Simulation summary

compound & symmetry & functional & result & lab value \\
\hline
rhombohedral K$_{2}$Cu$_{7}$Te$_{6}$ & #155 & r2SCAN+rVV10 & density ρ 5.60 g cm⁻³; cohesive energy 3.35 eV/atom; density of states at the Fermi level 0.194 per eV per atom & - \\
monoclinic Yb$_{2}$ScTaO$_{6}$ & #14 & r²SCAN & bulk elastic modulus 178 GPa & - \\
InSbO4 & I41md & HSE06 & calculated smallest valence-to-conduction band separation at the same k-point 2.31 eV; density ρ 6.82 g cm⁻³; signed distance to the hull of all other phases (positive above) 40 meV per atom & InSbO4 (tetragonal, P42/mnm): density = 6.89 g/cm³ (calculated from lattice parameters) \\
monoclinic Bi$_{2}$ZnPdO$_{6}$ & #14 & r²SCAN & static relative permittivity 34.7 & - \\